compound, symmetry, system, method, remark, result
InGa2Al3As6 (010) surface, Cm, film 12.2 angstroms in thickness, GGA-PBEsol, -, electron affinity 4.3 eV
AsSbS3, C2/m, "neutral Sb vacancy, 30-atom cell", r2SCAN+D3(BJ), -, mean outward shift of the defect site's first shell of neighbours 0.118 Å; largest shift of a host atom 0.809 Å
ordered Sc0.75In0.25N (11-20) surface, R-3m, film 6.4 angstroms in thickness, GGA-PBEsol, -, ionization energy 4.0 eV
Fe4O3F5, Amm2, "neutral O vacancy (site 2 of 3), 24-atom cell, from the pure elements", DFT-LDA, doubtful: it includes the strain energy of another functional's geometry, defect formation energy 4.3 eV
MoSeTe, -, sheet, PBE0@PBE, doubtful, ionization energy 6.0 eV
Lu2O3, P-3m1, "(0001) surface, 16.9 Å film", SevenNet-l3i5 (machine-learned potential), -, surface energy 0.8 J/m2
GeSiN2O, -, "(100) thin film, about 10 Å thick, orientation given in the ordered crystal's axes, with antimony in place of the outermost nitrogen", PBE0@PBE, -, electron affinity 2.6 eV
Zr2AlC MAX phase, P63/mmc, "neutral Zr-on-Al antisite (ZrAl), supercell size: 32 atoms, reference: pure elements", PET-OMat-S (machine-learned potential), -, defect formation energy 1.0 eV
Mo3TeSe5, -, two-dimensional (2D) nanosheet, SCAN, -, theoretical band gap 1.5 eV
Heusler MnCo2Si (110) surface, Fm-3m, film 5.8 angstroms in thickness, DFT-LDA, -, mean distance to the nearest neighbour 2.326 Å; distance between the film's outermost nuclei 4.067 Å; shortest distance between two atoms 2.255 Å
MoSi3C4, Cm, "Ga substituting for Si (site 5 of 6), 1 in 12", MACE-MPA-0 (machine-learned potential), -, substitution energy 1.3 eV
CaPbMo2O8, I-4, "neutral H interstitial (H_i), 24-atom simulation cell", r²SCAN, -, net spin moment of the cell 1 μB
1T-lithium titanium disulfide (10-10) surface, -, film 8.8 angstroms in thickness, GGA-PBEsol, -, work function 4.8 eV
Pt2Mo-type VNi2, Immm, "(001) surface, 18.8 Å film", r²SCAN, -, density of states within about 0.2 eV of the Fermi level 1.003 states/eV per atom
TiSi, -, "(010) film, about 8 Å thick, with Hf for the outermost Ti", GGA-PBE, -, work function 3.6 eV
hexagonal Li3P, P63/mmc, -, SevenNet-l3i5+D3(BJ) (machine-learned potential), -, energy of formation -0.8 eV/atom